First-principles data

At the rev-vdW-DF2 level, B in place of one Ti atom in the top plane of the Si/Ti-terminated C54-TiSi2(131) surface (axes a < b < c, B relaxes off the site) (remark: this method missed its lab check on pure metals; metastable, as the impurity lies lower away from the site) shows an E_form(B_Ti) with respect to BH3(g) − 3/2 H2(g) and solid Ti of 1.38 eV.
At the r2SCAN+rVV10 on rescaled rev-vdW-DF2 geometries level, In in place of one Si atom 3.5 Å below the Ni-terminated δ-Ni2Si(100) surface (axes b < a < c) (remark: the same calculation in rev-vdW-DF2 missed its lab check on pure metals; the clean slab may be magnetic) shows an E_form(In_Si) with respect to InH3(g) − 3/2 H2(g) and solid Si of 0.03 eV.
At the r2SCAN+rVV10 on rescaled rev-vdW-DF2 geometries level, F in place of one Si atom in the top plane of the Mo/Si-terminated tetragonal MoSi2(110) surface (F relaxes off the site) (remark: the same calculation in rev-vdW-DF2 missed its lab check on pure metals) shows a reaction energy for substituting F for Si, consuming HF(g) and yielding ½ H2(g) and Si(s) of -0.01 eV and a seg. energy (ref. like site at depth 4.5 Å, negative favors this site) of -3.48 eV.
At the BEEF-vdW on rescaled rev-vdW-DF2 geometries level, Sb in place of one Si atom 4.1 Å below the Si-terminated NbSi2(10-12) surface (remark: the same calculation in rev-vdW-DF2 missed its lab check on pure metals) shows an E_form(Sb_Si) with respect to SbH3(g) − 3/2 H2(g) and solid Si of 0.13 eV.
According to rev-vdW-DF2, P in place of one Si atom in the top plane of the Si/Ti-terminated Ti5Si3(0001) surface (remark: this method missed its lab check on pure metals) has an E_form(P_Si) with respect to PH3(g) − 3/2 H2(g) and solid Si of -1.83 eV and a seg. energy (ref. like site at depth 5.1 Å, negative favors this site) of -0.47 eV.
At the RPBE on rescaled rev-vdW-DF2 geometries level, Ru in place of one N atom 4.3 Å below the TiN(100) surface (remark: the same calculation in rev-vdW-DF2 missed its lab check on pure metals) shows a substitution energy (Ru taken from solid Ru, N returned to gaseous NH3 minus 3/2 H2) of 6.70 eV.
According to rev-vdW-DF2, a single ruthenium atom substituted into the iridium lattice 1.8 Å beneath the (100) face (remark: this method missed its lab check on pure metals; the real surface reconstructs, unlike this one) has a substitution energy of Ru for Ir relative to bulk Ru and bulk Ir of -0.22 eV and a seg. energy (ref. like site at depth 3.8 Å, negative favors this site) of -0.11 eV.
At the r²SCAN level, Ru at an Ta site in a-TaC (mean over sites) (remark: not checked against measurements; a learned potential made the glass) shows a substitution energy relative to bulk Ru and bulk Ta of 1.70 eV.
At the r2SCAN+rVV10 on rescaled rev-vdW-DF2 geometries level, F in place of one Si atom 3.1 Å below the Si-terminated PtSi(011) surface (axes b < a < c) (remark: the same calculation in rev-vdW-DF2 missed its lab check on pure metals) shows a reaction energy for substituting F for Si, consuming HF(g) and yielding ½ H2(g) and Si(s) of 2.21 eV and a seg. energy (ref. like site at depth 5.1 Å, negative favors this site) of -0.04 eV.
According to r2SCAN+rVV10 on rescaled rev-vdW-DF2 geometries, O_Ta defect at a depth of 0.6 Å in N-terminated ε-TaN(10-11) (O relaxes off the site) (remark: the same calculation in rev-vdW-DF2 missed its lab check on pure metals; metastable, as the impurity lies over 1 eV lower away from the site) has a substitution energy of O for Ta (O referenced to gas-phase H2O minus H2, Ta to solid Ta) of 1.17 eV.
At the RPBE on rescaled rev-vdW-DF2 geometries level, N substituting for one Ni atom at a depth of 0.7 Å in Si-terminated NiSi2(111) (N relaxes off the site) (remark: the same calculation in rev-vdW-DF2 missed its lab check on pure metals) shows a ΔE for host + NH3(g) → host with N replacing one Ni + 3/2 H2(g) + Ni(s, ferromagnetic) of 2.95 eV.
At the PBEsol on r2SCAN geometries level, Cu at an W site in a-Ni55W45 (mean over sites) (remark: not checked against measurements; a learned potential made the glass; only 1 site gave a value) shows a substitution energy relative to bulk Cu and bulk W of 0.67 eV.